Calculated properties

1. bare Cu(111), surface Cu atom (bonded to 9 Cu, and to Al of the adsorbate; level with the adsorbate-free surface's top heavy atom) beside intact adsorbed AlH3(NEtMe2), coverage 1.14 per nm²: r²SCAN+rVV10 (remark: at best metastable, as a reacted form is lower) shortest Cu–Cu bond length 2.47 Å, maximum bond distance r_max(Cu–Cu) 2.57 Å, d(Cu–Al_ads) 2.76 Å